Formula & Case & Functional & Remark & Energy of the final state relative to the neutral dangling bond alone, H2 in the gas and an electron at the conduction edge of Si0.5Ge0.5 [eV] \\
\hline
SiO2/Si0.5Ge0.5(001) strained to Si & Si dangling bond (backed by two Si and one Ge, a centre of the Pb family) near the interface, 0.9 Å into the Si0.5Ge0.5 from interface 1, total charge -1, reaction: Si-H + H in a bond of the channel → bare Si + H2 & HISS & one path at one site in one model; the bonds that change differ from those named; the products have a lower arrangement; the same calculation in HSE06 missed its lab check & -0.13 \\